Calculations on a Si atom (bonded to 1 F at 1.58 Å and 3 O at 1.60 to 1.62 Å; bonded to the added F; 3.8 Å into the amorphous SiO2 from the interface) at an O dangling bond (backed by one Si) with F in place of the O (charge 0; 5.4 Å into the amorphous SiO2 from the interface) in a stack of SiO2 on Si(001) (model 3) with PBEsol ΔSCF on HSE06 geometries (remark: atoms' shifts narrowly missed their lab check; one small model of the interface; the frozen core made Si's shifts 12% too large in test molecules; includes this model's interface dipole) yield a Si 2p CLS vs. the average BE inside defect-free Si of 4.11 eV, an initial-state contribution to the Si 2p core-level shift relative to the mean line position inside the defect-free Si of 1.58 eV and a final-state contribution to the Si 2p core-level shift relative to the mean line inside defect-free Si of 2.53 eV.